{"compound": "anatase TiO2(001) hydroxylated to 4.7 terminal OH groups/nm²", "system": "surface O atom (bonded to H and Ti, and to Ga of the adsorbate; donating an H bond to O; 0.1 Å below the adsorbate-free surface's top heavy atom) beside intact adsorbed GaMe3, coverage 0.78 per nm²", "method": "r2SCAN on r2SCAN+rVV10 geometries", "remark": "the real surface's full reconstruction is left out", "O Bader charge (ground state) [e]": -1.26, "Bader charge on O in the core-hole state, including the charge of the hole [e]": -0.80}
{"compound": "AlN", "system": "point defect Mo(Al), net spin 0 μB at charge +3 and 1 μB at charge +2", "method": "DD-r2SCAN", "remark": "such values missed their lab check", "0 K emission peak width (FWHM) for capture of a CBM electron by the +3 charge state [eV]": 0.58}
{"compound": "an O vacancy near the interface of amorphous SiO2 on β-Ga2O3(010)", "system": "5.3 Å into the β-Ga2O3 from interface 1, at a site bonded to 3 Ga", "method": "TASK", "remark": "one site in one model; a metastable level in HSE06; the same calculation in HSE06 missed its lab check", "thermodynamic transition level ε(+2/+1) relative to the β-Ga2O3 VBM [eV]": 2.38, "thermodynamic transition level ε(+1/0) relative to the β-Ga2O3 VBM [eV]": 1.91}
{"compound": "reaction chd* → cyclo[CH2CHCHCHCHCH]* + H* on Ir(111) precovered with 2.5 Me-amd per nm²", "system": "1.61 nm² cell, Me-amd: N,N'-dimethylacetamidinate, chd: 1,3-cyclohexadiene", "method": "rev-vdW-DF2", "remark": "this method missed its lab check on clean surfaces' barriers; the clean surface's cell may differ in width", "TS energy shift, covered minus clean surface, gas-referenced [eV]": 1.19}
{"compound": "monoclinic HfO2", "system": "Zr(Hf)-N(i) associate, charge +2, spin 1/2, about C1 symmetry, nucleus: Hf with 7 O at 2.02 to 2.24 Å and 1 N at 2.59 Å, 2.59 Å from the atom with the most spin", "method": "DD-PBE0 on HSE06 geometries", "remark": "the isotropic part lacks core polarization", "isotropic component of the ¹⁷⁷Hf hyperfine tensor [MHz]": 11.8, "¹⁷⁷Hf anisotropic hyperfine parameter b (A∥ = a + 2b) [MHz]": 0.85}
{"compound": "amorphous indium-gallium oxide (1:5 In:Ga)", "system": "O atom (of a hydroxyl; neighbours Ga at 2.02 Å (which has 5 O), Ga at 2.03 Å (5 O); H at 0.973 Å; 0.97 Å from the defect) at interstitial H (charge -1; as a hydroxyl; nearest metals Ga at 2.3 Å, Ga at 2.5 Å, Ga at 2.6 Å, Ga at 2.7 Å and Ga at 2.9 Å)", "method": "HSE06 on r2SCAN geometries", "remark": "such values missed their lab check; a learned potential made the glass; metals trap two of the electrons, and in HSE06 such forms are almost never as stable as charge +1; includes a lasting rearrangement of the glass", "¹⁷O quadrupolar coupling constant C_Q [MHz]": -5.66, "EFG tensor asymmetry": 0.27}
{"compound": "combined attack of H3PO4(aq) and H3O⁺(aq) that cleaves the Si–N bond in silicon nitride modeled as the cluster Si(NH2)F2-NHSiH3", "system": "3 further explicit waters, etchant at 1 mol/L, its parts already together, associative path", "method": "LC-ωPBE-D3(BJ)/SMD//B3LYP-D4", "remark": "this method missed its lab check", "free energy of the adduct INT4 relative to the isolated reactants at 25 °C [kJ mol⁻¹]": -83.4, "free-energy difference at 25 °C (fifth transition state, with Si–N cleavage, minus separated reactants) [kJ mol⁻¹]": -25.6, "G(product complex) − G(separated reactants) at 25 °C [kJ mol⁻¹]": -91.2}
{"compound": "clean Si(001)-(2×1) under +1.5% biaxial strain", "system": "reaction Bi (second layer) + Si (top layer) → Bi (top layer) + Si (second layer) (direct exchange between the top two layers; the two bonded atoms swap places directly, with no adatom or vacancy to help), 2.44 nm² cell", "method": "RPBE//r2SCAN+rVV10", "remark": "not checked against measurements; a bare dimer is flat rather than buckled in some state; on this stretched face a flat dimer may be lower", "activation energy from an intermediate [eV]": 0.74, "reverse barrier [eV]": 1.79}
{"compound": "transition state of the gas-phase abstraction MoH2(EtCp)2 + OH → MoH2(cyclo[C(CHCH3)CHCHCHCH])(EtCp) + H2O", "system": "doublet path", "method": "ωB97X-D3(BJ)", "distance between the C and H atoms of the bond being broken [Å]": 1.39, "MBO(C–H) for the breaking bond": 0.51, "length of the forming O–H bond [Å]": 1.22, "Mayer bond index for the forming O-H bond": 0.47}
{"compound": "V_O+NH near the interface of amorphous SiO2 on amorphous InGaZnO4", "system": "0.7 Å into the amorphous InGaZnO4 from interface 2", "method": "HSE06", "remark": "one site in one model; the passivant doesn't stay bonded at the defect; this method missed its lab check", "isotropic hyperfine coupling constant A_iso of the 14N nucleus with the most spin density, charge state +1 [MHz]": 37.6}
{"compound": "amorphous In-Ga-Zn-O (In:Ga:Zn = 1:3:6)", "system": "O atom (bonded to 1 In, 1 Ga and 2 Zn at 1.86 to 2.27 Å), defect-free, quenched sample 6", "method": "r2SCAN with semicore states", "remark": "such values missed their lab check; a learned potential made the glass", "¹⁷O quadrupolar coupling constant C_Q [MHz]": 1.65}
{"compound": "F at the Σ9 (114)[1-10] symmetric tilt grain boundary in fcc Rh", "system": "0.82 solute atoms per nm²", "method": "PBEsol", "remark": "the same calculation in r2SCAN missed its lab check", "minimum segregation energy over all sites, relative to the most stable bulk Rh site (negative if bound) [eV]": -0.88}
{"compound": "Sb_6 on F-terminated TiN(111), F filling every site of the next N layer", "system": "unreacted with the surface", "method": "r2SCAN+rVV10", "remark": "this method missed its lab check; an idealized termination", "heaped or upright minus flat-lying energy difference [eV]": -1.58}
{"compound": "gas-phase abstraction Ru(acac)3 + H → Ru(CH3C(O)CHC(CH2)O)(acac)2 + H2", "system": "acac: acetylacetonate", "method": "ωB97M-V//ωB97X-D3(BJ)", "Eckart tunneling correction factor for the highest transition state at 100 °C": 4.7, "Eckart tunneling correction factor for the highest transition state at 200 °C": 2.5, "Eckart tunneling correction factor for the highest transition state at 300 °C": 1.9, "Eckart tunneling correction factor for the highest transition state at 400 °C": 1.6}
{"compound": "amorphous InGaZnO4 with 6.9 OH per nm²", "system": "C atom (in C4H11O3Si; bonded to 2 H, O and C; one of 2 alike) of the adsorbed product of the step O-Si(OEt)3* + H2O → O-Si(OH)(OEt)2* + EtOH (earlier: Si(OEt)4 binds at O-H and loses OEt as EtOH), coverage 0.86 per nm²", "method": "PBEsol ΔSCF on r2SCAN+rVV10 geometries", "remark": "its lab check passed, but had no case like this; one small patch, and a learned potential made the glass; the surface is metastable, as it has a lower form; the product may have lower forms", "C 1s binding energy (referenced to the vacuum level of the adsorbate-free surface, calibrated to one measured line) [eV]": 290.82}
{"compound": "clean Co(0001) surface", "system": "surface Co atom (bonded to 9 Co, and to Zr of the adsorbate; 0.2 Å below the adsorbate-free surface's top heavy atom) beside intact adsorbed ZrCl4, coverage 1.19 per nm²", "method": "r2SCAN+rVV10", "smallest bond length d(Co–Co) [Å]": 2.29, "longest Co-Co bond distance [Å]": 2.51, "surface–adsorbate Co–Zr bond length [Å]": 2.28}
{"compound": "α-Al2O3", "space_group": "R-3c", "system": "La(Al)-V(O) associate, net spin 0 μB at charge +2 and 1 μB at charge +1, in a metastable form at charge +1", "method": "HSE06", "remark": "such values missed their lab check", "0 K emission peak width (FWHM) for capture of a CBM electron by the +2 charge state [eV]": 0.71, "full width at half maximum of the emission band at 0 K for hole capture at charge +1 [eV]": 0.73}
{"compound": "amorphous In-Ga-Zn-O (In:Ga:Zn = 3:1:2)", "system": "O atom (neighbours Ga at 1.86 Å (which has 4 O), Zn at 1.86 Å (4 O), In at 2.18 Å (6 O)), defect-free, quenched sample 6, 1 eV broadening, energy scale calibrated to ZnO's measured peak", "method": "r2SCAN with half a core hole", "remark": "not checked against measurements; a learned potential made the glass", "O K-edge absorption cross section at the 1st of 4 peaks [Mb]": 1.22, "oxygen K-edge photoabsorption cross section at peak 2 of 4 [Mb]": 0.94, "oxygen K-edge X-ray absorption cross section at peak 3 of 4 [Mb]": 0.72, "O K-edge XAS intensity at the top of peak 4 of 4 (as a cross section) [Mb]": 0.43}
{"compound": "clean Mo(110) surface", "system": "C atom (bonded to 2 H and 2 C) of intact adsorbed CpH, coverage 0.89 per nm²", "method": "PBEsol ΔSCF on r2SCAN+rVV10 geometries", "remark": "not checked against measurements", "core-level C 1s binding-energy shift (relative to C bonded to 2 H and 2 C in gaseous CpH, after adding the adsorbate-free surface's work function) [eV]": -1.39}
{"compound": "originally adsorbate-free NiSi(010) (space group setting Pnma, shortest cell edge b) after an uptake of 7.1 N atoms/nm²", "system": "1.13 nm² cell", "method": "r2SCAN+rVV10", "remark": "a rebuilt layer, which a real surface needn't reach; the starting surface has a lower form", "WF [eV]": 4.79, "work function change relative to the unmodified surface [eV]": 0.01}
{"compound": "baddeleyite (ZrO2)", "system": "Sc(Zr)-Sc(Zr) associate, charge -1, spin 1/2, about C1 symmetry, nucleus: Sc with 7 O at 2.06 to 2.35 Å, part of the defect, 2.19 Å from the atom with the most spin", "method": "r2SCAN on HSE06 geometries", "remark": "this charge is never the stable one", "∫(ρ↑ − ρ↓) dV over the atom's Voronoi cell [electrons]": -0.011}
{"compound": "zinc-blende GaP", "space_group": "F-43m", "system": "Nb on Ga's site", "method": "r2SCAN", "remark": "this charge state isn't settled", "d_NN(Nb–P) at q = -1 [Å]": 2.44, "displacement of Nb from the lattice site in charge state -1 [Å]": 0.10}
{"compound": "amorphous In-Ga-Zn oxide (In:Ga:Zn = 2:1:3)", "system": "Ga atom (bonded to 4 O; 3.07 Å from the defect) at interstitial H (charge -1; as a hydroxyl; nearest metals Zn at 2.4 Å, Ga at 2.4 Å, Zn at 2.4 Å, Zn at 2.7 Å and Ga at 3.1 Å)", "method": "LAK on r2SCAN geometries", "remark": "such values missed their lab check; a learned potential made the glass; it may ionize in a larger cell; metals trap two of the electrons, and in HSE06 such forms are almost never as stable as charge +1", "nuclear quadrupole coupling constant C_Q of ⁷¹Ga [MHz]": 12.2}
{"compound": "quartz (SiO2)", "space_group": "P3221", "system": "Ga(Si)-Zr(Si) associate, net spin 2 μB at charge +1 and 1 μB at charge 0, in a metastable form at charge 0", "method": "HSE06", "remark": "it has rearranged away from the named sites; the same atoms are lower as another defect; such values missed their lab check", "Franck–Condon shift d_FC in charge state 0, from the geometry of charge state +1 [eV]": 2.77}
{"compound": "NbN", "space_group": "P-6m2", "system": "bismuth impurity atoms dissolved, rich limits set by the pure elements or spontaneous vacancies, ignoring other compounds", "method": "RPBE on r2SCAN geometries", "remark": "the same calculation in r2SCAN missed its lab check", "activation energy for Nb-vacancy-mediated diffusion at equilibrium under Nb-rich conditions, referenced to the most stable site [eV]": 5.44, "activation energy for Nb-vacancy-mediated diffusion at equilibrium under N-rich conditions, referenced to the most stable site [eV]": 3.53}
{"compound": "initially bare GaAs(110), after adsorbing 17.7 H per nm²", "system": "1.35 nm² cell", "method": "r2SCAN+rVV10", "remark": "a rebuilt layer, which a real surface needn't reach", "back bonds broken per computational cell": 8}
{"compound": "amorphous indium-zinc oxide (5:1 In:Zn)", "system": "O atom (bonded to 3 In at 2.06 to 2.16 Å), defect-free, quenched sample 4", "method": "LAK on r2SCAN geometries", "remark": "such values missed their lab check; a learned potential made the glass", "¹⁷O quadrupolar coupling constant C_Q [MHz]": 4.53}
{"compound": "isolated Pt adatom on Cl-covered Si(111) (Cl bound 1:1 to the top-layer Si atoms)", "method": "PBEsol", "remark": "the same calculation in r2SCAN+rVV10 missed its lab check on metal adatoms; the adatom is metastable, as it's lower once it enters or rearranges the surface; it lies within the top layers, so is no ordinary adatom", "adatom adsorption energy, E_ads = E(slab+atom) − E(slab) − E(atom) [eV]": -5.495}
{"compound": "the reaction 5 HfN(s) + Hf(N(CH3)2)3Cp(g) → 2 Hf3N4(s) + 21/4 C(s) + 23/4 CH4(g)", "method": "RPBE//rev-vdW-DF2", "remark": "this method missed its lab check, putting depositions too far uphill", "reaction energy without zero-point or thermal corrections [eV]": -5.91, "free energy of reaction, ΔG_r, at 200 °C and a partial pressure of 1 bar for each gas [eV]": -8.87, "free energy of reaction, ΔG_r, at 300 °C and a partial pressure of 1 bar for each gas [eV]": -9.39, "free energy of reaction, ΔG_r, at 400 °C and a partial pressure of 1 bar for each gas [eV]": -9.90}
{"compound": "CH3CH2CH3 on the Al/Cu-terminated (101) facet of the θ phase of CuAl2", "method": "detailed balance with unit sticking on optB88-vdW//rev-vdW-DF2", "remark": "the same calculation in rev-vdW-DF2 missed its lab check on binding energies", "log₁₀ of the desorption rate coefficient in s⁻¹ at 200 °C": 11.7, "log₁₀ of the desorption rate coefficient in s⁻¹ at 300 °C": 12.1, "log₁₀ of the desorption rate coefficient in s⁻¹ at 400 °C": 12.4}
{"compound": "CoSi", "space_group": "P213", "system": "B20 structure, in shear on (001) along [110], other stresses relaxed", "method": "r2SCAN", "ε_⊥ (normal to the slip plane) at shear strain γ = 1.4% [%]": 0.0, "ε_⊥ (normal to the slip plane) at shear strain γ = 3.5% [%]": 0.1, "ε_⊥ (normal to the slip plane) at shear strain γ = 7% [%]": 0.3, "ε_⊥ (normal to the slip plane) at shear strain γ = 10.5% [%]": 0.7, "ε_⊥ (normal to the slip plane) at shear strain γ = 14% [%]": 1.3, "ε_⊥ (normal to the slip plane) at shear strain γ = 17.5% [%]": 2.0}
{"compound": "P2O5-SiO2 glass with an atomic ratio Si:P of 8:1 (model composition Si32P4O74)", "system": "reaction P-O + CH3OH → P-OCH3 + H-O of one molecule with one P-O bond, at one 1.56 Å bond picked as typical, with the attacked P bonded to 4 O, and the leaving O to 1 P and 1 Si at an angle of 124° to the bond", "method": "PBE0-D3(BJ) on r2SCAN+rVV10 geometries", "remark": "the glass is a bond-switching model; the search may have missed a lower form", "computed HOMO–LUMO gap of the product cell at Γ [eV]": 7.89}